First-principles data

Mn5O9F (P1) by r2SCAN+U+rVV10 => out-of-plane distance between a layer's outermost nuclei 2.17 Å, relaxation strain of the exfoliated layer -0.3 %, interlayer distance in the bulk crystal 4.38 Å, shortest interatomic distance between layers 2.83 Å